{"compound": "post-perovskite Fe2O3", "space_group": "Cmcm", "method": "r2SCAN+U with independent particles and r2SCAN+U's gap, at long wavelengths", "long-wavelength birefringence in the independent-particle approximation": 0.262, "index of refraction n(λ → ∞) at the independent-particle level": 2.75, "lab value": "Fe2O3 (hematite, R-3c): size of the birefringence = 0.28 (at 589 nm, uniaxial negative), refractive index = 3.22 (at 589 nm)"}
{"compound": "Cu₂Pd₃O₈", "space_group": "C2/m", "method": "r2SCAN+U", "shear modulus G [GPa]": 57, "elastic modulus (E) [GPa]": 150}
{"compound": "Cd₈ZrTi₇O₂₄", "space_group": "R3", "method": "r2SCANh", "theoretical energy gap [eV]": 3.99}
{"compound": "IrPTe", "space_group": "P2₁3", "method": "HSE06 hybrid DFT", "theoretical energy gap [eV]": 1.53}
{"compound": "ScP3O9", "space_group": "Cc", "method": "r2SCAN meta-GGA", "bulk modulus [GPa]": 47}
{"compound": "Ba₃Si₄H₂", "space_group": "C2/c", "system": "(110) surface plane", "method": "r2SCAN meta-GGA", "γ_surf [J/m2]": 0.33}
{"compound": "La₂CoIrB₂", "space_group": "P2₁", "method": "r2SCAN meta-GGA", "magnetization M [μB/atom]": 0.00}
{"compound": "AlGe2Si2As", "space_group": "Pmn21", "method": "r2SCAN+rVV10", "enthalpy of formation [eV atom⁻¹]": -0.17}
{"compound": "NaMgBi", "space_group": "P4/nmm", "method": "r2SCAN+rVV10", "calculated density [g/cm^3]": 4.99, "decomposition energy ΔE_d (compound minus competing phases) [meV per atom]": -97, "cohesive energy (E_coh) [eV atom⁻¹]": 2.35}
{"compound": "TlBi", "space_group": "P-3m1", "method": "r2SCAN+rVV10", "magnetization M [μB/atom]": 0.00}
{"compound": "Bi₂TeSe", "space_group": "R-3m", "method": "r2SCAN+rVV10", "enthalpy of formation [eV atom⁻¹]": -0.13}
{"compound": "Pb₂BiIn₃S₈", "space_group": "C2/m", "method": "r2SCAN meta-GGA", "high-frequency dielectric constant": 9.42, "minimum optical vibrational frequency [cm^-1]": 23, "wavenumber of the highest vibrational mode at the Brillouin zone center with TO–LO splitting [cm^-1]": 303, "maximum principal refractive index n_max": 3.20, "average Born effective charge of In [e]": 4.25}
{"compound": "DyZrNS2", "space_group": "C2/m", "system": "gap: G0W0, wavelength: 589, thickness: 500", "method": "r2SCAN meta-GGA", "remark": "4f levels left out", "theoretical Kane energy E_P of the lowest direct interband transition [eV]": 0.01}
{"compound": "Ag₂ZnIn₇", "space_group": "I4/mmm", "system": "(112) surface plane", "method": "r2SCAN meta-GGA", "γ_surf [J/m2]": 0.50}
{"compound": "BaAl₉Bi₂Sb₇Te", "space_group": "R3m", "method": "r2SCANh", "theoretical energy gap [eV]": 1.41}
{"compound": "HfSnGeS₄", "space_group": "Pnma", "system": "(101) surface plane", "method": "r2SCAN+rVV10", "γ_surf [J/m2]": 0.37}